Calculated properties

trigonal tungsten iridium cobalt silicide W2IrCo2Si4 in No. 156 by PET-OMat-S (machine-learned potential) → elastic constant C44 74.37 GPa, isotropic Poisson ratio (VRH) 0.321, speed of sound (longitudinal, polycrystalline) 5.388 km/s, transverse wave speed c_T in a polycrystalline solid 2.767 km/s, elastic Debye temperature θ_D 375.0 K
ScFeAl2 in Cmcm, spins alternating (100) planes by r²SCAN (remark: doubtful: it includes the strain energy of another functional's geometry) → relative energy vs. the run started from ferromagnetic order 23.71 meV per Fe atom
AuCl3 in P21/c, at 8 GPa by B3LYP → theoretical E_g 2.52 eV
Au6Ga in R-3, at 5 GPa by r²SCAN → average DOS within approximately ±0.2 eV of the Fermi level 0.307 states/eV per atom